{"compound": "cobalt aluminide (CoAl)", "space_group": "#221", "system": "bound P–vacancy pair, with the vacancy on the Al site,, 8 Co and 6 Al around the phosphorus atom", "method": "r2SCAN", "remark": "run without spin, though r2SCAN would give the crystal moments", "nearest P–Co separation [angstrom]": 2.35, "nearest P–Al separation [angstrom]": 2.87, "off-centre distance of phosphorus from the closest ideal aluminum site (vacated) [angstrom]": 0.00}